DFT results

Within r²SCAN+D3(BJ), Zr3TiSe2Te6 in P2/m is found to have a shortest Zr–neighbor distance in the first coordination shell of 2.676 Å and a maximum distance from Zr to its first-shell neighbors of 2.917 Å.

Hg2Sn2STe3 in Pmmm was studied in PBEsol, where its volume equals 27.2 Å³ per atom.

C8H4N2Se2 in P21/c (pressure: 1.5 GPa) was studied in HSE06+D3, where its lattice constant a equals 3.910 Å, its c lattice constant equals 7.014 Å, its calculated density equals 2.567 g/cc, its average nearest-neighbor distance ⟨d_NN⟩ equals 1.279 Å, its shortest N–neighbor distance in the first coordination shell equals 1.282 Å and its maximum distance from N to its first-shell neighbors equals 1.381 Å.

Within LDA, LuScSi in I4/mmm is found to have a density of electronic states g(E) within roughly 0.2 eV on either side of the Fermi level of 1.241 states/eV per atom.

Within r2SCAN, YHfNO2 in I212121 is found to have a volume of 13.0 Å³ per atom.

Within M05, MgZn5S6 in C222 (-3% strain along the [001] axis, no transverse cell relaxation) is found to have a calculated direct band gap of 4.562 eV and a 50th-percentile optical transition energy of 8.741 eV.

LiO8 in Cm was studied in rMS-RPBEl (remark: doubtful: it includes the strain energy of another functional's geometry), where its ΔH_f equals 0.01 eV/atom.

Cs3Ag2I in P4/mmm was studied in r2SCAN, where its Θ_D (elastic) equals 109.7 K.

Ta2NbW8 in C2/m was studied in MACE-MPA-0 (machine-learned potential), where its volume equals 16.6 Å³ per atom.

Au2NiSn in P4/nmm was studied in PBEsol, where its volume equals 16.3 Å³ per atom.

Within HSE06, CdHg3PbSe5 in Imm2 is found to have a calculated direct band gap of 0.762 eV.

C14H14Cl2CdN2O in P-1 was studied in mTASK, where its calculated direct band gap equals 2.754 eV.

LiGaGeSe4 in I-4 was studied in PBEsol, where its wavenumber of the lowest-lying optical phonon at the Brillouin zone centre (negative if imaginary) equals 65.64 cm⁻¹.

Within TM, TaB in Cmcm is found to have a ΔH_f of -0.91 eV/atom.

Sr2PdCd in P4/mmm was studied in HSE06, where its density of electronic states g(E) within roughly 0.2 eV on either side of the Fermi level equals 0.420 states/eV per atom.

TiNb3W3Al in R3 (-0.75% uniaxial strain along [11-20]) was studied in PBEsol, where its volume equals 16.3 Å³ per atom.